First-principles data

Compound  Symmetry  System  Method  Remark  Result
native-oxide model for ruthenium consisting of a disordered RuO₂ layer on Ru(0001) with 3.8 OH per square nanometre  -  reaction [C2H3O2]* + MoCl5 → Cl* + [C2H3O2]MoCl4* at a full inhibitor layer of acetic acid (bound by AcOH + OH* → C2H3O2* + H2O; 3.8 per nm²), less one molecule per cell,, 1.57 nm² cell, gas at 10 Pa  transition-state theory on rev-vdW-DF2//r2SCAN+rVV10  not checked against measurements; its electronic state is in doubt; one patch of a glass that a learned potential made; the reference layer relaxed to a lower form; with estimated vibrations  log₁₀ of the forward reaction rate per surface site (s⁻¹) at 400 °C, back reaction ignored 4.1
otherwise hydrogen-terminated silicon (001)-(2×1) with one germanium atom just below the adsorption site  -  reaction Ge2H6(g) → GeH3* + GeH3* (dissociative adsorption) at the two atoms of one dimer (bare Si and bare Si), 2.36 nm² cell  rev-vdW-DF2//r2SCAN+rVV10  not checked against measurements  reactant adsorption energy (negative if bound) -0.50 eV; reaction energy relative to the separated reactants -2.46 eV
an isolated pair of neutral Y and Pd atoms  -  lowest electronic state found, relative to the separate atoms  scalar-relativistic PBE0  not checked against measurements  interaction energy at a separation of 0.7 Å 884.2 eV; interaction energy at a separation of 0.8 Å 530.2 eV; interaction energy at a separation of 0.9 Å 315.2 eV; interaction energy at a separation of 1 Å 189.7 eV; interaction energy at a separation of 1.1 Å 116.0 eV; interaction energy at a separation of 1.2 Å 71.50 eV
In-Ga-Zn oxide (amorphous, 4:2:3 metal atomic ratio)  -  Ga atom (bonded to 4 O; 2.97 Å from the defect) at an O vacancy (charge +2; the missing O was bonded to 3 In; nearest metals In at 2.3 Å, In at 2.4 Å, In at 2.7 Å, Ga at 3.0 Å and Zn at 3.1 Å)  LAK on r2SCAN geometries  such values missed their lab check; a learned potential made the glass; includes a lasting rearrangement of the glass  quadrupole interaction constant C_Q of the ⁷¹Ga nucleus 18.0 MHz
orthorhombic LaPd  Cmcm  averaged over orientations, single crystal with fully diffuse surfaces  PBEsol + a Boltzmann size-effect model  not checked against measurements; its bulk resistivity comes from a calculation that missed its lab check  resistivity of a 5 nm wide square wire at 295 K 46.5 micro-ohm cm; resistivity of a 10 nm wide square wire at 295 K 33.3 micro-ohm cm; resistivity of a 20 nm wide square wire at 295 K 26.8 micro-ohm cm; resistivity of a 50 nm wide square wire at 295 K 23.2 micro-ohm cm
clean Si(001)-2×1  -  band of the antisymmetric Si-H stretch of SiH2 bonded to two Ge (one mode per cell) at the reacting site after the step SiH2(g) → SiH2* (at neighbouring atoms of two dimers in one row (bare Ge and bare Ge)), 2.4 nm² cell  rev-vdW-DF2  the product may have lower forms  ⟨d⟩ of the stretching bonds 1.503 angstrom
a-SiO₂ slab with 4.1 surface OH per nm²  -  reaction O-H* + HfCl4 → O-HfCl3* + HCl at a full inhibitor layer of tris(dimethylamino)(methyl)silane (bound by SiMe(NMe2)3 + H* → SiC5H15N2* + C2H7N; 1.4 per nm²), less one molecule per cell,, 1.45 nm² cell, gas at 10 Pa  transition-state theory on r2SCAN+rVV10  not checked against measurements; one patch of a glass that a learned potential made; the slab has a lower form; with estimated vibrations  log10 of the site-normalized net reaction rate in s⁻¹ at 150 °C, with competing channels neglected 4.1; log10 of the site-normalized net reaction rate in s⁻¹ at 250 °C, with competing channels neglected 4.1; log10 of the site-normalized net reaction rate in s⁻¹ at 350 °C, with competing channels neglected 4.1
cubic diamond (C)  -  substitutional F atom (F_{C}), charge 0, spin 3/2, about C3v symmetry, nucleus: C with 3 C at 1.47 to 1.48 Å, with the most spin, mean of 3 alike  HSE06 hybrid DFT  a state with opposed spins is lower; not HSE06's ground state  A(¹³C) principal value (smallest in magnitude) 26.0 MHz; ¹³C hyperfine tensor eigenvalue with the second-largest absolute value 26.3 MHz; ¹³C hyperfine tensor eigenvalue with the largest absolute value 110 MHz; part of the ¹³C hyperfine constant a_iso due to core-electron spin polarization -32.9 MHz
C at the Σ5 (210)[001] symmetric tilt grain boundary in bcc Mo  -  one solute atom per 0.89 nm²  DFT (PBEsol)  only its sign in r2SCAN was checked against measurements  Rice-Wang strengthening energy per solute atom (positive = strengthening, negative = embrittling), solute in its most stable site on either fracture surface -0.07 eV
isolated K⁰–W⁰ atom pair  -  lowest electronic state found, relative to the separate atoms  scalar-relativistic ωB97M-V  not checked against measurements; lacks spin-orbit coupling, which matters here  interaction energy at a separation of 1.6 Å 12.74 eV; interaction energy at a separation of 1.8 Å 5.811 eV; interaction energy at a separation of 2 Å 2.528 eV; interaction energy at a separation of 2.2 Å 0.827 eV; interaction energy at a separation of 2.4 Å -0.182 eV; interaction energy at a separation of 2.6 Å -0.795 eV
anatase-phase SnO₂  -  stress-free, space group I41/amd, the ideal anatase cell's axes a ≤ b, single domain at 0 K and fixed strain  r2SCAN+rVV10 with PBEsol's Born charges and ε∞  this method missed its lab check  effective k value along b over ±1 MV/cm 9.57; induced polarization ΔP along b at E = 1 MV/cm 0.76 μC/cm²; stored energy density U under an electric field of 1 MV/cm along b 0.38 J/cm³
gas-phase reaction GeH3(NMe2) → GeH3 + NMe2  -  -  CCSD(T)//PBE0-D3(BJ)  not checked against measurements  DH_298 (bond dissociation enthalpy) 302.7 kJ mol⁻¹
ZrSi2-type LuGe₂  -  (100) top surface, current along [001], single crystal with fully diffuse surfaces  r2SCAN + a Boltzmann size-effect model  not checked against measurements; its bulk resistivity comes from a calculation that missed its lab check  ρ_film (5 nm, 295 K) 26.8 micro-ohm cm; ρ_film (10 nm, 295 K) 21.5 micro-ohm cm; ρ_film (20 nm, 295 K) 18.8 micro-ohm cm
monoclinic InGaZnO₄  P2/m  F-H pair (Fᵢ–Hᵢ), Ga and Zn ordered in rows, charge +1, spin 1/2, about C1 symmetry, nucleus: O with 2 Ga at 1.81 to 2.07 Å and 1 Zn at 2.02 Å, 2.25 Å from the atom with the most spin  PBEsol on HSE06 geometries  a lower, rearranged state exists  ¹⁷O isotropic hyperfine coupling constant -24.8 MHz; A_dip(¹⁷O) (A∥ = A_iso + 2A_dip) -53.9 MHz; ¹⁷O NQCC -3.74 MHz; Voronoi spin population of the atom 0.335 electrons
the gas-phase dissociation ZrOBr2⁻ → ZrOBr + Br⁻  -  -  ωB97M-V//ωB97X-D3(BJ)  not checked against measurements  reaction energy for dissociation at 0 K 3.29 eV
bare β-Ga2O3(010)  -  surface Ga atom (bonded to 3 O, and to Cl of the adsorbate; 0.1 Å below the adsorbate-free surface's top heavy atom; one of 2 alike) beside the adsorbed product of the step HfCl4 → HfCl3* + Cl*, coverage 0.73 per nm²  HSE06 ΔSCF on r2SCAN+rVV10 geometries  its lab check passed, but had no case like this; the surface is metastable, as it has a lower form; the product may have lower forms  ΔBE(Ga 2p3/2) vs. the substrate peak 0.66 eV
AlMe2Cl adsorbed on chlorinated monoclinic HfO2(-111), with 2.3 terminal Cl and 6.9 bridging Cl per nm²  -  coverage 0.76 per nm², intact  rev-vdW-DF2//r2SCAN+rVV10  not checked against measurements; counts from the monomer, though the vapour can be largely dimers  E_ads (negative for stable adsorption) -0.69 eV
Pb at the Σ9 (221)[1-10] symmetric tilt grain boundary in fcc Au  -  one solute atom per 0.77 nm²  RPBE  only its sign in r2SCAN was checked against measurements  Rice-Wang change in work of separation per solute atom, solute left in its as-cleaved position (negative if embrittling) -0.53 eV
gaseous MgClI  -  name: chloroiodomagnesium  PBE0-D3(BJ)//ωB97X-D3(BJ)  not checked against measurements  IP_ad 9.67 eV; vertical electron affinity 0.60 eV; electron affinity E(optimized neutral) − E(optimized anion) 1.28 eV; vertical electron detachment energy of the anion 1.99 eV
surface reaction SiI₂CH₃_ads → CH₃_ads + SiI₂_ads on tetragonal MoSi₂(112), Si termination  -  -  harmonic transition-state theory on r2SCAN+rVV10//rev-vdW-DF2  the same calculation in rev-vdW-DF2 missed its lab check on barriers; a pose with a barely broken bond is lower; only an estimate, as no saddle converged  log10 of the reverse rate coefficient in s⁻¹ per surface site at 300 °C, for unit coverages of the reacting species 0.9
AlH(CH₃)₂Cl* dissociation to Al(CH₃)₂Cl* + H* on the CoAl(110) surface exposing both Al and Co  -  -  rev-vdW-DF2  the barrier may be too low, as DFT didn't follow the whole path  stretched Al-H bond length in the TS geometry (bond breaking) 3.08 angstrom; absolute value of the transition-state imaginary frequency, frozen slab 26 cm^-1; Q_ads^TS (Bader, net) -0.52 e; ZPE difference between transition state and initial state -0.01 eV
single Zn dopant replacing a host atom 1.5 Å under the W(100) surface  -  -  RPBE on rescaled rev-vdW-DF2 geometries  the same calculation in rev-vdW-DF2 missed its lab check on pure metals  reaction energy ΔE for host + Zn(s) → Zn-substituted host + W(s) 1.33 eV; energy of segregation from the corresponding site 4.6 Å deep to this site (negative if favorable) -0.12 eV
a single Ir adatom at a B step (with a triangular microfacet), with Sb in every second site of its edge, of Ir(111)  -  -  transition-state theory on r2SCAN+rVV10  this method missed its lab check on barriers; the search for paths was incomplete; the adatom is metastable, as it's lower once it enters or rearranges the surface; a saddle lies slightly off the traced path; the added element's arrangement is assumed  hopping rate per path along the step edge, at its foot, at 25 °C 0.0040 s⁻¹; hopping rate per path along the step edge, at its foot, at 100 °C 3.6 s⁻¹; hopping rate per path along the step edge, at its foot, at 250 °C 8300 s⁻¹; hopping rate per path along the step edge, at its foot, at 400 °C 610000 s⁻¹
amorphous Si₃N₄ surface with 4.3 NH₂ nm⁻² and 4.3 NH nm⁻²  -  reaction N-H* + MoOF4 → N-MoOF3* + HF, 1.16 nm² cell  HSE06-D3(BJ)//r2SCAN+rVV10  r2SCAN+rVV10 missed its lab check on barriers; its edge-sharing tetrahedra may be unusually reactive; one patch of a glass that a learned potential made; the slab has a lower form  saddle-point energy relative to the isolated reactants -0.85 eV
bond scission of adsorbed CHCO that gives CHC* and O* on cobalt (0001)  -  -  harmonic transition-state theory on rev-vdW-DF2  this method missed its lab check on barriers  log10 k_f(200 °C) in s⁻¹ -2.4; log10 k_f(300 °C) in s⁻¹ 0.3; log10 k_f(400 °C) in s⁻¹ 2.1; log10 of the reverse rate coefficient in s⁻¹ per surface site at 300 °C, for unit coverages of the reacting species -3.1
diffusion of subsurface F toward the Rh(111) surface  -  1.8 F atoms/nm², from its most stable site 2.15 to 4.3 Å deep to that on the surface  r2SCAN+rVV10 + harmonic transition-state theory on rescaled rev-vdW-DF2 geometries and vibrations  not checked against measurements; the slab may have a lower magnetic state; metastable, as a structure with a displaced host atom lies lower; a lower minimum on the inner side makes the barrier from there higher; the saddle leads to a state with a displaced host atom  log₁₀[k(200 °C)/s⁻¹] -5.3; log₁₀[k(300 °C)/s⁻¹] -2.1; log₁₀[k(400 °C)/s⁻¹] 0.2
single W atom on suspended pristine graphene, 4% biaxial tension applied  -  at the transition state for passing through  r2SCAN+rVV10  -  vertical distance from the sheet midplane 0.38 angstrom; Q_B(W) 1.66 e; Hirshfeld magnetic moment of W 0.66 Bohr magnetons; total magnetisation 0 Bohr magnetons; minimum W–C distance 1.94 angstrom; ΔE_def(sheet) 11.71 eV
dissociative electron attachment to gas-phase CBrI₃ yielding Br⁻ and CI₃  -  -  PBE0-D3(BJ)//ωB97X-D3(BJ)  not checked against measurements  0 K thermochemical limit for the reaction -1.17 eV
cubic Ag  Fm3̄m  -  r2SCAN meta-GGA  -  bulk modulus B (uniform strain, no internal relaxation) 104 GPa
gaseous AlBrI2  -  name: bromodiiodoaluminium  B2GP-PLYP-D3(BJ)//ωB97X-D3(BJ)  -  IE_v 9.69 eV; IP_ad 9.41 eV
C dangling bond (three Si back bonds) near the interface of SiO₂ with the polar faces of 4H-SiC  -  0.8 Å into the 4H-SiC from interface 2, the C face, (000-1), of 4H-SiC against SiO2, total charge 0, reaction: C• + H2 → C-H + H  HSE06 hybrid DFT  one path at one site in one model; the products have a lower arrangement; this method missed its lab check  final-state energy relative to the isolated neutral dangling bond and gas-phase H₂ 0.42 eV
bare Ru(0001)  -  reaction Ru(tmm)(CO)3 → Ru(tmm)(CO)2* + CO* (Ru(tmm)(CO)3 = tricarbonyl(trimethylenemethane)ruthenium) at a full inhibitor layer of methanesulfonic acid (bound by MeSO3H → CH3SO3* + ½ H2; 5.7 per nm²), 1.57 nm² cell, gas at 10 Pa  transition-state theory on r2SCAN+rVV10  not checked against measurements; a structure isn't fully relaxed; an inhibitor lifts off the surface, over an unknown barrier; from a constrained structure, not a true saddle; includes a rearrangement of the surface; the inhibitors move aside, over an unknown barrier; with estimated vibrations  log10 of the pre-exponential factor for the reaction from the adsorbed state in s⁻¹ at 250 °C 12.5; decadic logarithm of the rate coefficient in s⁻¹ for reaction out of the adsorbed state at 250 °C -34.1